Computed values

## fluorinated monoclinic HfO2(-111), with 18.3 F per nm², surface Hf atom (bonded to 4 F and 4 O; 2.2 Å below the adsorbate-free surface's top heavy atom; one of 2 alike) beside intact adsorbed acetone, coverage 0.76 per nm²
PBEsol ΔSCF on r²SCAN+rVV10 geometries results
remark: its lab check passed, but had no case like this; the surface is metastable, as it has a lower form; its calibration, in a metal, may not carry over; a bond of the surface opens; less sure for a transition metal in a compound
core-level Hf 4f7/2 binding energy (from the vacuum level of the adsorbate-free surface, calibrated to one measured line): 24.16 eV